{"compound": "monoclinic SnWO4 (tin(II) tungstate)", "space_group": "P21/c", "system": "(001) facet", "method": "r2SCAN", "VBM depth below vacuum [eV]": 6.69}
{"compound": "hexagonal LuCsO2", "space_group": "P63/mmc", "system": "(0001) facet", "method": "r2SCAN", "VBM depth below vacuum [eV]": 1.75}
{"compound": "triclinic Zn3(BO3)2 (trizinc diborate)", "space_group": "P-1", "system": "(110) facet", "method": "r2SCAN", "VBM depth below vacuum [eV]": 6.57}
{"compound": "rhombohedral SrBa3Te2Se2", "space_group": "R-3m", "system": "(01-18) facet", "method": "r²SCAN+rVV10", "VBM depth below vacuum [eV]": 4.41}
{"compound": "emplectite CuBiS2", "system": "(001) facet", "method": "r²SCAN+D4", "VBM depth below vacuum [eV]": 5.40}
{"compound": "monoclinic ZrLuF7", "space_group": "P21", "system": "(001) facet", "method": "r2SCAN", "VBM depth below vacuum [eV]": 10.21}
{"compound": "Ba3W2O9", "space_group": "R-3c", "system": "(01-12) surface", "method": "r2SCAN", "VBM depth below vacuum [eV]": 6.31}
{"compound": "trigonal Dy2O2S (dysprosium oxysulfide)", "space_group": "P-3m1", "system": "(01-11) facet", "method": "r2SCAN", "remark": "4f levels left out", "VBM depth below vacuum [eV]": 5.41}
{"compound": "rhombohedral CsBO2 (caesium metaborate)", "space_group": "R-3c", "system": "(01-12) facet", "method": "r2SCAN", "VBM depth below vacuum [eV]": 4.03}
{"compound": "triclinic Bi2CuO4 (bismuth cuprate)", "space_group": "P-1", "system": "(001) facet", "method": "r²SCAN+U+rVV10", "VBM depth below vacuum [eV]": 5.09}
{"compound": "rhombohedral NdCsSe2", "space_group": "R-3m", "system": "(10-14) facet", "method": "r²SCAN+rVV10", "remark": "4f levels left out", "VBM depth below vacuum [eV]": 4.56}
{"compound": "SmScS3", "space_group": "Pnma", "system": "(121) surface", "method": "r2SCAN", "remark": "4f levels left out", "VBM depth below vacuum [eV]": 6.18}